DFT results

We ran DFT-PBEsol on trigonal CaHInSi (space group P3m1) (constrained to the CaInGeH lattice) and found that its lowest Γ-point phonon frequency excluding acoustic modes (imaginary reported as negative) is 123.8 cm^-1.
We ran DFT-PBEsol on triclinic BBaS3 (space group P1) and found that its static k value is 9.9.
We ran DFT-PBEsol on LuNbO4 (space group P2/c) and found that its calculated band-gap energy is 3.36 eV.
When K4Ba4AsP3 (space group P-43m) is calculated with DFT (r2SCAN), the ρ is 3.202 g/cm³, the mean nearest-neighbor separation is 3.318 Å, the unit cell dimension a is 7.680 Å, the mean nearest-neighbour (NN) distance of phosphorus for a coordination number of 8 is 3.318 Å and the mean nearest-neighbour (NN) distance of arsenic for a coordination number of 8 is 3.349 Å.
We ran DFT-PBEsol on rhombohedral RbRhS2 (space group R-3m) and found that its VRH shear modulus G is 39.29 GPa, its Hill-averaged Young's modulus is 99.83 GPa, its C11 is 154.3 GPa, its C12 is 47.41 GPa and its C13 is 43.67 GPa.
When cubic Cl3PSr3 (space group Pm-3m) is calculated with DFT (r2SCAN), the bulk modulus K is 37 GPa.
When triclinic At2Ca3I4 (space group P-1) is calculated with rVV10, the atomic volume is 41.1 A^3/atom.
When LaFeMoC2 (space group I-4m2) is calculated with DFT (LDA), the calculated band-gap energy is 0.00 eV.
We ran DFT-PBEsol on cubic Na3Sb (space group Fm-3m) (-0.5% uniaxial strain parallel to [001]) and found that its strain energy per atom is 0.038 meV/atom and its σ (uniaxial, tension positive) is -0.047 GPa.
When cubic BLuRu3 (space group Pm-3m) is calculated with SevenNet-l3i5 (machine-learned potential), the formation energy per atom is -0.35 eV per atom.
When rhombohedral PdSnTe2 (space group R-3m) is calculated with WC, the lowest Γ-point phonon frequency excluding acoustic modes (imaginary reported as negative) is 87.07 cm^-1.
We ran DFT-PBEsol on trigonal At2AuLi (space group P3m1) and found that its atomic volume is 35.2 A^3/atom.
We ran DFT (r2SCAN) on orthorhombic MoSi6W2 (space group Fmmm) and found that its electrical resistivity at 300 K is 12.2 uOhm cm.
We ran DFT-PBEsol on cubic F6GaTa (space group Fm-3m) and found that its bulk modulus K is 19 GPa.
When CaGaH5 (space group F-43m) is calculated with hybrid DFT (HSE06), the calculated band-gap energy is 3.68 eV.
When LaYAuZn (space group F-43m) is calculated with PET-MAD-S 1.6 (machine-learned potential), the longitudinal wave speed cL in a polycrystal is 3.276 km s⁻¹, the S-wave velocity of the polycrystalline material is 1.519 km s⁻¹ and the Debye temperature (elastic) is 175.3 K.
When orthorhombic ordered MgS0.6Se0.2Te0.2 (space group Imm2) (at a pressure of 1 GPa) is calculated with r²SCAN+D3(BJ)-ATM, the calculated Eg^dir is 2.577 eV.
When orthorhombic AlCuGaO4 (space group Imma) is calculated with MACE-MPA-0 (machine-learned potential), the bulk modulus K is 161 GPa.
We ran DFT-PBEsol on Mg4OTe3 (space group R3m) and found that its atomic volume is 27.5 A^3/atom.
We ran SCAN0 on orthorhombic GeO5Y2 (space group Cmc21) and found that its calculated band-gap energy is 4.83 eV.
When Na2Pt3Se4 (space group Fmmm) is calculated with PET-OMat-S (machine-learned potential) (remark: doubtful: it relaxed to a cell whose proportions differ from the given one's by over 8%), the lowest Γ-point phonon frequency excluding acoustic modes (imaginary reported as negative) is -57.06 cm^-1.
When tetragonal CuNb3Ru4 (space group I4/mmm) (ε_biax = -3.6% in the (001) plane) is calculated with DFT (r2SCAN), the strain energy per atom is 46.63 meV/atom and the average in-plane stress (tensile positive) is -13.21 GPa.
When orthorhombic AlBaLi2S4 (space group I222) (constrained to the BaAg2AlS4 lattice) is calculated with PBEsol+D3(BJ), the average DOS within approximately ±0.2 eV of the Fermi level is 0.976 states/eV per atom.
When NaBi2 (space group Fd-3m) is calculated with WC (remark: doubtful), the average DOS within approximately ±0.2 eV of the Fermi level is 0.631 states/eV per atom.
We ran optB88-vdW on tetragonal AlAsIn2P2 (space group I-4m2) and found that its atomic volume is 25.2 A^3/atom.
When tetragonal CdIr4Si2Sr4Tl (space group I4mm) is calculated with DFT-PBEsol, the atomic volume is 23.7 A^3/atom.
We ran DD-r²SCANH on rhombohedral BS (space group R3m) and found that its calculated Eg^dir is 4.565 eV.
We ran DFT-PBEsol on triclinic AsAu2InS4 (space group P1) and found that its VRH shear modulus G is 8.35 GPa, its Hill-averaged Young's modulus is 21.53 GPa, its Poisson's ratio νH in the Hill approximation is 0.289, its longitudinal wave speed cL in a polycrystal is 2.131 km s⁻¹, its S-wave velocity of the polycrystalline material is 1.160 km s⁻¹ and its Debye temperature (elastic) is 133.9 K.
We ran hybrid DFT (HSE06) on Mg2PdAuAl (space group C2/c) and found that its average DOS within approximately ±0.4 eV of the Fermi level is 0.295 states/eV per atom and its highest Γ-point phonon frequency of the simulation cell is 373.3 cm^-1.
When tetragonal ordered HgSn0.5Si0.5As2 (space group I-4) (ε_biax = -1% in the (001) plane) is calculated with DFT-PBEsol, the calculated band-gap energy is 0.00 eV.
We ran DFT (r2SCAN) on orthorhombic O5Ta2 (space group Pmmn) (ε_biax = -2% in the (001) plane) and found that its unit cell dimension a is 3.760 Å, its b-axis lattice constant is 12.74 Å, its c lattice constant is 3.930 Å, its ρ is 7.793 g/cm³, its mean nearest-neighbor separation is 1.865 Å and its smallest first-neighbour distance of oxygen is 1.817 Å. As measured, unstrained O5Ta2 (orthorhombic) has a density of 8.27 g/cm³.
We ran DFT (r2SCAN) on tetragonal InSn (space group P4/mmm) and found that its calculated band-gap energy is 0.00 eV. As measured, InSn (phase not stated) has a band gap of 0 eV (a metal, no gap).